First-principles data

wurtzite GaN (P6$_3$mc, No. 186), manganese-sulfur pair ($\mathrm{Mn_{Ga}}$–$\mathrm{S_{N}}$), charge 0, spin 5/2, about Cs symmetry, nucleus: Mn with 3 N at 2.02 to 2.03 Å and 1 S at 2.33 Å, part of the defect and with the most spin by hybrid DFT (HSE06) (remark: transition-metal guests' couplings missed their lab check; the orbital term is left out, and may be large) => ⁵⁵Mn A-tensor principal component (smallest in magnitude) -66.1 MHz, ⁵⁵Mn A-tensor principal component (middle by magnitude) -66.6 MHz, A(⁵⁵Mn) principal value of largest magnitude -76.4 MHz, contact hyperfine coupling of manganese-55 arising from core spin polarization -219 MHz